Simulation summary

Q: What does DFT (r2SCAN) give for the (1 0 0) face of tetragonal Co5 Ru11 (space group P4/mmm, no. 123)?
A: The E_surf is 2.7 J m-2.

Task: estimate the DFT (r2SCAN) result for a Ni_i center in Ruddlesden–Popper Ba3Zr2O7.
Answer: Ni binding energy (one added atom) -3.20 eV, excess volume of the cell with one added Ni atom over the pristine cell 9.4 Å³ and change in the cell's net magnetic moment due to a single nickel interstitial 0.00 μ_B